[r²SCAN] monoclinic LaMoO4F (lanthanum fluoride molybdate) (space group C2/m), (110)-oriented surface, a half-occupied layer of O termination above a half-occupied layer of O and Mo: occupied surface-state energy relative to the VBM = 0.56 eV, tensile surface stress τ averaged over in-plane directions = 0.9 N/m